Computed values

When an O atom (bonded to 1 In, 1 Ga and 1 Zn at 1.84 to 2.10 Å) in amorphous In-Ga-Zn oxide (In:Ga:Zn = 3:1:2) (defect-free, quenched sample 4) is calculated with r2SCAN (remark: such values missed their lab check; a learned potential made the glass), the ¹⁷O NMR quadrupolar coupling parameter C_Q is 5.88 MHz and the η (EFG) is 0.45.

When an O atom (bonded to 2 In and 2 Zn; 2.95 Å from the defect) at interstitial H (charge +1; as a hydroxyl; nearest metals Zn at 2.4 Å, Zn at 2.4 Å, In at 2.6 Å, Zn at 2.7 Å and In at 2.9 Å) in amorphous InGaZnO4 (cooled at 3 K/ps) is calculated with HSE06 on r2SCAN geometries (remark: such values missed their lab check; a learned potential made the glass), the ¹⁷O NMR quadrupolar coupling parameter C_Q is 2.82 MHz.

When an O atom (bonded to 4 In; 2.88 Å from the defect) at an O vacancy holding one H (charge +1; as H on metal; the missing O was bonded to 3 In and 1 Ga; nearest metals Ga at 1.8 Å, In at 2.3 Å, In at 2.4 Å, Ga at 3.2 Å and In at 3.3 Å) in amorphous In-Ga oxide (In:Ga = 1:1) is calculated with LAK on r2SCAN geometries (remark: such values missed their lab check; a learned potential made the glass), the ¹⁷O NMR quadrupolar coupling parameter C_Q is 2.74 MHz.

When an O atom (bonded to 3 In and 1 Zn; 2.63 Å from the defect) at an O vacancy holding two H (charge +2; as one H on metal and a hydroxyl; the missing O was bonded to 3 In and 1 Zn; nearest metals Zn at 1.9 Å, In at 2.1 Å, In at 2.2 Å, In at 2.4 Å and In at 3.6 Å) in amorphous In-Ga-Zn-O (In:Ga:Zn = 4:1:1) is calculated with HSE06 on r2SCAN geometries (remark: such values missed their lab check; a learned potential made the glass), the ¹⁷O NMR quadrupolar coupling parameter C_Q is 5.39 MHz.

When an O atom (bonded to 4 In; 3.39 Å from the defect) at interstitial H (charge +1; as a hydroxyl; nearest metals In at 2.5 Å, In at 2.5 Å, In at 2.6 Å, In at 2.7 Å and In at 2.8 Å) in amorphous In2O3 is calculated with LAK on r2SCAN geometries (remark: such values missed their lab check; a learned potential made the glass), the ¹⁷O NMR quadrupolar coupling parameter C_Q is -1.97 MHz.

We ran HSE06 on r2SCAN geometries on an O atom (bonded to 2 In and 2 Ga; 3.08 Å from the defect) at an O vacancy holding one H (charge -1; as H on metal; the missing O was bonded to 1 In, 1 Ga and 1 Zn; nearest metals Zn at 1.8 Å, In at 1.8 Å, In at 2.8 Å, In at 2.9 Å and Ga at 3.1 Å) in amorphous In-Ga-Zn oxide (In:Ga:Zn = 4:2:3) (remark: such values missed their lab check; a learned potential made the glass; metals trap two of the electrons, and in HSE06 such forms are almost never as stable as charge +1; the sign means little, as η is near 1) and found that its ¹⁷O NMR quadrupolar coupling parameter C_Q is 2.00 MHz.

When an O atom (bonded to 3 In and 1 Zn; 3.35 Å from the defect) at an O vacancy (charge +2; the missing O was bonded to 3 In and 1 Zn; nearest metals Zn at 2.1 Å, In at 2.2 Å, In at 2.5 Å, In at 2.7 Å and Zn at 3.4 Å) in a-InZnO (In:Zn = 1:1) is calculated with r2SCAN (remark: such values missed their lab check; a learned potential made the glass), the ¹⁷O NMR quadrupolar coupling parameter C_Q is -4.72 MHz and the η (EFG) is 0.39.

When an O atom (bonded to 1 In, 1 Ga and 2 Zn; 3.45 Å from the defect) at interstitial H (charge -1; as a hydroxyl; nearest metals Ga at 2.5 Å, Ga at 2.6 Å, Zn at 2.7 Å, Zn at 2.7 Å and Zn at 3.0 Å) in amorphous In-Ga-Zn oxide (In:Ga:Zn = 2:1:2) is calculated with HSE06 on r2SCAN geometries (remark: such values missed their lab check; a learned potential made the glass; it may ionize in a larger cell; metals trap two of the electrons, and in HSE06 such forms are almost never as stable as charge +1; includes a lasting rearrangement of the glass), the ¹⁷O NMR quadrupolar coupling parameter C_Q is -1.66 MHz.

We ran r2SCAN on an O atom (bonded to 3 In and 1 Zn at 1.97 to 2.34 Å) in amorphous In-Ga-Zn-O (In:Ga:Zn = 2:1:1) (melt-quench model no. 3, without defects) (remark: such values missed their lab check; a learned potential made the glass) and found that its ¹⁷O NMR quadrupolar coupling parameter C_Q is -2.03 MHz and its η (EFG) is 0.54.

We ran r2SCAN on an O atom (of a hydroxyl; neighbours Ga at 1.89 Å (which has 4 O), Zn at 2.06 Å (4 O); H at 0.965 Å; 0.97 Å from the defect) at interstitial H (charge +1; as a hydroxyl; nearest metals Ga at 2.4 Å, Zn at 2.6 Å, Zn at 2.7 Å, Zn at 2.8 Å and Ga at 3.2 Å) in amorphous In-Ga-Zn-O (In:Ga:Zn = 1:3:6) (remark: such values missed their lab check; a learned potential made the glass) and found that its ¹⁷O NMR quadrupolar coupling parameter C_Q is -7.13 MHz and its η (EFG) is 0.78.

When an O atom (bonded to 1 In and 3 Zn; 3.01 Å from the defect) at interstitial H (charge -1; as H on metal; nearest metals Ga at 1.6 Å, Ga at 2.5 Å, Zn at 2.8 Å, Zn at 2.9 Å and Zn at 3.4 Å) in amorphous In-Ga-Zn-O (In:Ga:Zn = 1:3:2) is calculated with LAK on r2SCAN geometries (remark: such values missed their lab check; a learned potential made the glass; usually not the lowest form at this charge; includes a lasting rearrangement of the glass), the ¹⁷O NMR quadrupolar coupling parameter C_Q is -2.73 MHz.

We ran HSE06 on r2SCAN geometries on an O atom (bonded to 1 Ga and 3 Zn; 2.29 Å from the defect) at interstitial H (charge -1; as a hydroxyl; nearest metals Zn at 2.4 Å, Ga at 2.5 Å, Zn at 2.5 Å, Zn at 2.5 Å and Ga at 3.0 Å) in a-GaZnO (Ga:Zn = 1:2) (remark: such values missed their lab check; a learned potential made the glass; metals trap two of the electrons, and in HSE06 such forms are almost never as stable as charge +1; the sign means little, as η is near 1) and found that its ¹⁷O NMR quadrupolar coupling parameter C_Q is 2.88 MHz.

We ran HSE06 on r2SCAN geometries on an O atom (bonded to 2 In and 1 Ga; 3.29 Å from the defect) at interstitial H (charge -1; as a hydroxyl; nearest metals Ga at 2.3 Å, In at 2.4 Å, In at 2.4 Å, Zn at 2.5 Å and Ga at 2.5 Å) in amorphous In-Ga-Zn-O (In:Ga:Zn = 2:2:1) (remark: such values missed their lab check; a learned potential made the glass; it may ionize in a larger cell; metals trap two of the electrons, and in HSE06 such forms are almost never as stable as charge +1) and found that its ¹⁷O NMR quadrupolar coupling parameter C_Q is 6.19 MHz.

When an O atom (bonded to 3 Ga; 3.52 Å from the defect) at an O vacancy holding one H (charge +1; as H on metal; the missing O was bonded to 1 In, 2 Ga and 1 Zn; nearest metals Ga at 1.8 Å, Ga at 2.1 Å, In at 2.2 Å, Zn at 2.4 Å and Zn at 3.6 Å) in amorphous In-Ga-Zn-O (In:Ga:Zn = 1:2:1) is calculated with r2SCAN (remark: such values missed their lab check; a learned potential made the glass), the ¹⁷O NMR quadrupolar coupling parameter C_Q is 5.72 MHz and the η (EFG) is 0.43.

When an O atom (bonded to 2 In and 1 Ga; 2.68 Å from the defect) at an O vacancy holding one H (charge -1; as H on metal; the missing O was bonded to 1 In, 1 Ga and 2 Zn; nearest metals Zn at 2.1 Å, In at 2.3 Å, Zn at 2.3 Å, Ga at 2.5 Å and Ga at 3.4 Å) in amorphous In-Ga-Zn-O (In:Ga:Zn = 1:1:2) is calculated with LAK on r2SCAN geometries (remark: such values missed their lab check; a learned potential made the glass; metals trap two of the electrons, and in HSE06 such forms are almost never as stable as charge +1; includes a lasting rearrangement of the glass), the ¹⁷O NMR quadrupolar coupling parameter C_Q is -4.88 MHz.

When an O atom (bonded to 3 In and 1 Ga at 1.86 to 2.33 Å) in amorphous In-Ga oxide (In:Ga = 3:1) (defect-free, quenched sample 1) is calculated with LAK on r2SCAN geometries (remark: such values missed their lab check; a learned potential made the glass), the ¹⁷O NMR quadrupolar coupling parameter C_Q is -3.01 MHz.